Simulation summary

Pd₃B₂ (P2₁/c)
functional: r2SCAN meta-GGA
net magnetization: 0.00 μ_B/atom

Mn4Ni5Cu6Al (P4/mmm)
functional: r2SCAN meta-GGA
net magnetization: 0.00 μ_B/atom

LaY₂GaO₆ (Pna2₁)
functional: r2SCAN meta-GGA
net magnetization: 0.00 μ_B/atom

Ru(SCN)2 (C2/m)
functional: r2SCAN+rVV10
net magnetization: 0.00 μ_B/atom

CaRuSb₂Te₆ (C2/m)
functional: r2SCAN meta-GGA
net magnetization: 0.00 μ_B/atom

FeSbO₄ (Cmmm)
functional: r2SCAN+U+rVV10
net magnetization: 0.00 μ_B/atom

Cu₂TiO₅ (P1̄)
functional: r2SCAN meta-GGA
net magnetization: 0.00 μ_B/atom

BiCoMn₂O₆ (P2/c)
functional: r2SCAN+U+rVV10
net magnetization: 0.70 μ_B/atom

Sn₃SiO₅ (P2/c)
functional: r2SCAN+rVV10
net magnetization: 0.00 μ_B/atom

Sc₂TiSb₂S₈ (C2/m)
functional: HSE06+D3
net magnetization: 0.00 μ_B/atom

Ga₂WN₄ (P2₁)
functional: r2SCAN+rVV10
net magnetization: 0.00 μ_B/atom

In₂GeS₅ (P1̄)
functional: r2SCAN+rVV10
net magnetization: 0.00 μ_B/atom

Ni₃MoO₆ (C2)
functional: r2SCAN+U
net magnetization: 0.00 μ_B/atom

Y₂TiO₅ (P2₁/m)
functional: r2SCAN+rVV10
net magnetization: 0.00 μ_B/atom

Nb₂V₅Cu₃ (P2₁/m)
functional: r2SCAN meta-GGA
net magnetization: 0.00 μ_B/atom

Mn₂Pd (I4/mmm)
functional: r2SCAN meta-GGA
net magnetization: 0.00 μ_B/atom

MoBe₃ (R3̄m)
functional: r2SCAN meta-GGA
net magnetization: 0.00 μ_B/atom

BaNiInO₄ (R3̄)
functional: r2SCAN+U
remark: the magnetic order is undecided
net magnetization: 0.14 μ_B/atom

Bi₂GeSb₂Te₄ (P3̄m1)
functional: r2SCAN+D4
net magnetization: 0.00 μ_B/atom

MgRu₂Se₅ (Pmn2₁)
functional: r2SCAN+rVV10
net magnetization: 0.00 μ_B/atom

W₃Sn₂ (Pmma)
functional: r2SCAN meta-GGA
net magnetization: 0.00 μ_B/atom

HfSnN₂ (R3̄m)
functional: r2SCAN meta-GGA
net magnetization: 0.00 μ_B/atom

Fe₂₃O₃₃ (C2/m)
functional: r2SCAN+U
net magnetization: 0.00 μ_B/atom

Ag₂TaSbO₆ (R3̄)
functional: r2SCAN meta-GGA
net magnetization: 0.00 μ_B/atom

Mo2SiO7 (P1)
functional: r2SCAN+rVV10
remark: the magnetic order is undecided
net magnetization: 0.04 μ_B/atom

Cs10CrAs14O4I2 (P1)
functional: r2SCAN+rVV10
net magnetization: 0.00 μ_B/atom

ZnPdScF₇ (C222₁)
functional: r2SCAN meta-GGA
net magnetization: 0.00 μ_B/atom

Sc₂Cr₃S₁₂ (C2/m)
functional: r2SCAN meta-GGA
net magnetization: 0.00 μ_B/atom

Ga2HfO5 (Pnnm)
functional: r2SCAN meta-GGA
net magnetization: 0.00 μ_B/atom

Cu2CrV3S8 (R-3m)
functional: r2SCAN+rVV10
net magnetization: 0.50 μ_B/atom

Pd₃AgGe (I4/mmm)
functional: r2SCAN meta-GGA
net magnetization: 0.00 μ_B/atom

LaZnSiSb (Cmm2)
functional: r2SCAN+rVV10
net magnetization: 0.00 μ_B/atom